First-principles data

According to HSE06 (CP2K, on a learned potential's structure), O hopping along Ge(for Si⁴⁺)-BH(for O)-Si⁴⁺ in amorphous SiO2, model C (across 46: Si-O-Si 162°) has a formation energy referenced to the atom in crystalline Si of 0.779 eV and an energy difference for the hop (final minus initial) of -1.70 eV. According to DFT-HSE06, Ge migration along the O-Si⁴⁺-O path at the Si(110)/SiO2 interface (model D, around site 8, Si-O-Si angles 127° and 136°) has a formation energy referenced to the atom in crystalline Si of 3.17 eV, an energy difference for the hop (final minus initial) of 1.10 eV and an energy barrier for the hop of 1.99 eV. At the DFT-HSE06 level, Si hopping along O-Si⁴⁺-O at a Si(001)/SiO2 interface, model A (around 1: Si-O-Si 118° and 132°) shows a formation energy referenced to the atom in crystalline Si of 4.81 eV, an energy difference for the hop (final minus initial) of -0.912 eV and an energy barrier for the hop of 0.849 eV. At the PET-MAD (a learned potential) level, N hopping along Ge(for Si⁰)-Ge(for Si³⁺)-S(for O) at a rough Si(001)/SiO2 interface (entry 19: Si-Si 2.35 Å, Si-O-Si 140°) shows a formation energy referenced to the atom in crystalline Si of -0.246 eV and an energy barrier for the hop of 2.13 eV. According to PET-MAD (a learned potential), Be migration along the O–Si⁴⁺–O path in a-SiO2 (model A, around site 120, Si–O–Si angles 155° and 158°) has a formation energy referenced to the atom in crystalline Si of 0.287 eV and an energy difference for the hop (final minus initial) of 1.72 eV. At the r2SCAN (VASP, on a learned potential's structure, spin orbit: False) level, Sb hopping along Si¹⁺-O-Sn(for Si⁴⁺) at a Si(110)/SiO2 interface, model A (across 34: Si-O-Si 164°) at +0.7% strain shows a formation energy referenced to the atom in crystalline Si of 2.69 eV and an energy difference for the hop (final minus initial) of -1.74 eV. According to HSE06 (CP2K, on relaxed structures), Si migration along the Si⁰–Sn–O pathway (Sn substituted for Si³⁺) at the Si(110)/SiO2 interface (model D, entry 7, Si–Si distance 2.23 Å, Si–O–Si angle 127°) has a formation energy referenced to the atom in crystalline Si of 0.649 eV and an energy difference for the hop (final minus initial) of 1.71 eV. According to r2SCAN (CP2K, relaxed), Ge hopping along O-Si⁴⁺-Se(for O) at a Si(110)/SiO2 interface, model D (around 12: Si-O-Si 128° and 127°) has a formation energy referenced to the atom in crystalline Si of 3.54 eV and an energy difference for the hop (final minus initial) of -0.592 eV. At the DFT-HSE06 level, the Sb hop Si²⁺ → Si³⁺ → O in model B of the Si(001)–SiO2 interface (entry 6, Si–Si distance 2.32 Å, Si–O–Si angle 137°) shows a formation energy referenced to the atom in crystalline Si of 4.27 eV, an energy difference for the hop (final minus initial) of -0.655 eV and an energy barrier for the hop of 0 eV. At the PET-MAD (a learned potential) level, O migration along O–Si⁴⁺–O in amorphous SiO2 (model E, site 1, ∠Si–O–Si = 112° and 160°) shows a formation energy referenced to the atom in crystalline Si of 4.86 eV and an energy barrier for the hop of 2.14 eV. At the r2SCAN (CP2K, relaxed) level, Pb hopping along Si⁰-Si²⁺-O at a rough Si(001)/SiO2 interface (entry 7: Si-Si 2.40 Å, Si-O-Si 132°) shows a formation energy referenced to the atom in crystalline Si of 2.74 eV and an energy difference for the hop (final minus initial) of -0.824 eV. According to PET-MAD (a learned potential), the N jump along Si(0)–Si(II)–O at a rough interface between Si(001) and SiO2 (case 21, Si–Si distance 2.34 Å, Si–O–Si angle 141°) has a formation energy referenced to the atom in crystalline Si of -1.79 eV and an energy barrier for the hop of 4.78 eV. According to HSE06 (VASP, on relaxed structures, arrangements: 3), P migration along O-Si⁴⁺-O at the Si(110)/SiO2 interface under +3.0% strain (model C, around site 5, Si-O-Si angles 129° and 154°) has a formation energy referenced to the atom in crystalline Si of 2.85 eV and an energy difference for the hop (final minus initial) of -0.573 eV. According to DFT-HSE06, O diffusion in a-SiO2 via the Si⁴⁺–NH–Si⁴⁺ path with NH replacing O (model G, across 21, ∠Si–O–Si = 130°) has a formation energy referenced to the atom in crystalline Si of 2.58 eV and an energy barrier for the hop of 1.36 eV. According to DFT-HSE06, S hopping along Si⁴⁺-O-S(for Si⁴⁺) in amorphous SiO2, model A (across 31: Si-O-Si 142°) has a formation energy referenced to the atom in crystalline Si of 1.29 eV, an energy difference for the hop (final minus initial) of -1.34 eV and an energy barrier for the hop of 0.0491 eV. At the PET-MAD (a learned potential) level, Pb hopping along O-Si⁴⁺-S(for O) at a Si(110)/SiO2 interface, model A (around 8: Si-O-Si 129° and 153°) at -0.1% strain shows a formation energy referenced to the atom in crystalline Si of 2.58 eV and an energy difference for the hop (final minus initial) of 0.187 eV.